Calculated properties

compound & space group & system & functional & remark & surface energy σ [J/m^2] \\
\hline
MgHgSe2 & I-42d & (100) surface & r2SCAN+rVV10 & - & 0.49 \\
MgCdGe2As4 & I-4 & (102) surface & r2SCAN+rVV10 & - & 0.77 \\
rhombohedral Ti$_{2}$TaMo$_{2}$(11$\bar{2}$6) & No. 166 & - & r2SCAN & - & 2.68 \\
tetragonal CdIn$_{2}$SnAs$_{4}$(102) & No. 121 & - & RPBE & - & 0.37 \\
monoclinic Ag$_{2}$HgSnTeS$_{3}$(001) & No. 8 & - & r2SCAN+rVV10 & may be polar & 0.83 \\
orthorhombic Sm$_{2}$Ir$_{2}$Ga(001) & No. 71 & - & r2SCAN & - & 1.12 \\
GaAlAsP & R3m & (11-26) surface & r2SCAN+rVV10 & - & 1.21 \\
cubic Sr$_{16}$Co$_{7}$ScNb$_{8}$O$_{48}$(110) & No. 225 & NM calculation & r2SCAN & may be polar & 1.74 \\
rhombohedral Mg$_{4}$Ag$_{3}$Sn(01$\bar{1}$8) & No. 166 & - & r2SCAN & - & 0.73 \\
hexagonal Sc$_{2}$InN(0001) & No. 194 & - & PBEsol & - & 1.56 \\
Lu12Sb3AsO28 & C2/m & (40-1) surface & r2SCAN & - & 1.25 \\
CaHfIr2 & P4/mmm & (001) surface & PBEsol & - & 1.25 \\
monoclinic CuRhTe$_{4}$(20$\bar{1}$) & No. 14 & - & r2SCAN & - & 0.45 \\
orthorhombic Sc$_{2}$NiSi$_{3}$(001) & No. 59 & NM calculation & r2SCAN & - & 1.27 \\
hexagonal VGe$_{2}$ (vanadium digermanide) & No. 180 & (11$\bar{2}$0) facet & PBEsol & - & 1.60 \\
Ag8Sn3VTe4S8 & Fmm2 & (110) surface & r2SCAN+rVV10 & perhaps lowered by a distortion & 0.51 \\
orthorhombic Ti$_{4}$BN$_{2}$(001) & No. 63 & - & r2SCAN & - & 2.68 \\
LaGeSb & Cmcm & (131) surface & r2SCAN & - & 0.79 \\
tetragonal Sc$_{2}$Co$_{5}$GaB$_{2}$(201) & No. 127 & - & r2SCAN & - & 2.54 \\
tetragonal ordered Zr$_{0.5}$Ti$_{1.5}$Ge(112) & No. 107 & - & r2SCAN & - & 1.69 \\
tetragonal Ag$_{2}$MgSnSe$_{4}$(001) & No. 121 & - & r2SCAN+rVV10 & may be polar & 1.02 \\
Ni2NbAl & Fm-3m & (211) surface, no spin & r2SCAN & - & 2.35 \\
monoclinic Ti$_{5}$O$_{2}$(22$\bar{1}$) & No. 15 & - & r2SCAN & - & 2.03 \\
triclinic Hg$_{3}$Cd$_{8}$CrTe$_{12}$(011) & No. 1 & - & r2SCAN & - & 0.32 \\